First-principles data

r²SCAN run on amorphous InGaZnO4, O atom (bonded to 1 In and 2 Ga; 2.89 Å from the defect) at an O vacancy (charge +2; the missing O was bonded to 3 In and 1 Ga; nearest metals In at 2.2 Å, Ga at 2.2 Å, In at 2.4 Å, In at 2.9 Å and Zn at 3.5 Å) (remark: such values missed their lab check; a learned potential made the glass) finished: ¹⁷O NMR quadrupolar coupling parameter C_Q = 6.57 MHz, ηQ = 0.35